{"formula": "SbOF3", "sg": "P-1", "case": "interstitial F, in equilibrium with the phases into which the crystal would decompose", "xc": "r2SCAN+rVV10 with HSE06 band edges", "E_form at the VBM (q = +1) [eV]": 0.58}
{"formula": "C19H16N2O4", "sg": "P1", "xc": "r2SCAN+rVV10 shifted to the HSE06 gap", "Abbe number": 12}
{"formula": "Sr3PtGa3", "sg": "C2/m", "xc": "r2SCAN", "principal EFG component V_zz at the Pt site [×10²¹ V/m²]": 14.4, "Pt-site field-gradient asymmetry parameter": 0.65}
{"formula": "Na2CePuSe4", "sg": "P2/m", "xc": "r2SCAN+rVV10", "5d orbital population per Ce atom (occupied states)": 1.8, "4f orbital population per Ce atom (occupied states)": 1.2, "Ce 4f-band center vs. VBM (occupied states) [eV]": -0.26, "6d orbital population per Pu atom (occupied states)": 2.0, "5f orbital population per Pu atom (occupied states)": 5.3, "Pu 5f-band center vs. VBM (occupied states) [eV]": -1.14}
{"formula": "Ba2MgIr", "sg": "R3m", "xc": "r2SCAN+rVV10", "theoretical E_g [eV]": 0.00}
{"formula": "non-crystalline Ge39Sb10Te51", "xc": "r2SCAN with HSE06's shift", "remark": "a learned potential made the glass; this method failed a lab check: Tauc gap, between like materials", "theoretical optical gap E_opt from Tauc extrapolation [eV]": 0.475}
{"formula": "ScNiPtZn", "sg": "I-4m2", "xc": "r2SCAN", "Pt-site field-gradient asymmetry parameter": 0.00}
{"formula": "antiperovskite Ca3SnO", "sg": "Pm-3m", "case": "Cl on O's site, in the growth that favours it most", "xc": "r2SCAN with HSE06 band edges", "remark": "further charges may be stable", "ΔH_f (E_F = E_VBM + E_g/2) [eV]": 1.07}
{"formula": "Mn2ScO6", "sg": "P-31m", "xc": "r2SCAN+U", "elastic stiffness constant C44 [GPa]": 51.3, "elastic stiffness constant C15 [GPa]": 1.5}
{"formula": "SrYAu2", "sg": "P4/mmm", "case": "197Au Mössbauer spectrum", "xc": "r2SCAN", "gold quadrupole splitting Δ [mm/s]": -0.53, "principal EFG component V_zz at the Au site [×10²¹ V/m²]": -5.02, "Au-site field-gradient asymmetry parameter": 0.00}
{"formula": "ZrV4Mn5", "sg": "P4/mmm", "xc": "r2SCAN + spin-orbit coupling", "orbital contribution to the Zr magnetic moment with spins oriented along the c axis [Bohr magnetons]": -0.029, "orbital moment μ_L of Zr for spins parallel to the a axis [Bohr magnetons]": -0.018}
{"formula": "PtP2Br8", "sg": "C2/m", "xc": "r2SCAN+rVV10 shifted to the HSE06 gap", "optical absorption edge at 10 μm⁻¹ (direct transitions only) [eV]": 3.71}